| Crystal | Symmetry | Case | Functional | Remark | Result |
|---|---|---|---|---|---|
| NiCuAl | No. 74 | - | HSE06 hybrid DFT | doubtful: the k-mesh, or the interpolation on it, may be too coarse | density of states within about 0.2 eV of the Fermi level 0.379 states/eV per atom |
| Hg3ZnTe4 | Amm2 | - | DFT-LDA | without LO-TO splitting | highest zone-center phonon 169 cm⁻¹ |
| K2N2Cl | No. 12 | - | DFT (PBEsol) | - | volume 23.0 Å³ per atom |
| C13H12Cl2N2OZn | No. 2 | at a pressure of 2 GPa | HSE06+D3 | doubtful | hole mass (harmonic mean over directions) 4.549 m_e |